DFT results

Calculations on the reaction CH3CH2I* → CH3CHI* + H* on Ru(0001) precovered with 1.3 cod per nm² (1.59 nm² cell, cod: 1,5-cyclooctadiene) with harmonic transition-state theory on optB88-vdW//rev-vdW-DF2 (remark: the same calculation in rev-vdW-DF2 missed its lab check on clean surfaces' barriers; a lower path, on which other bonds change too, may exist; any barrier to entering the layer is left out; may be too fast, as any rise to the separated fragments isn't counted; a reactant or product has no intact minimum; further bonds break past the saddle) yield a log10 of the reaction probability per collision from the gas (300 °C, if the layer doesn't block it) of -0.5.

Calculations on the reaction Mo(CH2CHCH2)Cp(CO)2* → Mo(CH2CHCH2)(CO)2* + (Cp)* on Mo(110) precovered with 4.6 O per nm² (cell cross-section 1.75 nm^2) with harmonic transition-state theory on optB88-vdW//rev-vdW-DF2 (remark: the same calculation in rev-vdW-DF2 missed its lab check on clean surfaces' barriers; the barrier may be too high, as the path starts above the reactants' lowest state; any barrier to entering the layer is left out; DFT didn't follow the whole path; may be too fast, as any rise to the separated fragments isn't counted) yield a log10 of the reaction probability per collision from the gas (300 °C, if the layer doesn't block it) of 0.0.

Calculations on the reaction Rh(EtCp)(cod)* → Rh(EtCp)* + cod* on Rh(111) precovered with 1.3 (EtCp) per nm² (1.57 nm² cell, cod: 1,5-cyclooctadiene) with harmonic transition-state theory on RPBE//rev-vdW-DF2 (remark: any barrier to entering the layer is left out; DFT didn't follow the whole path; may be too fast, as any rise to the separated fragments isn't counted) yield a log10 of the reaction probability per collision from the gas (300 °C, if the layer doesn't block it) of -26.2.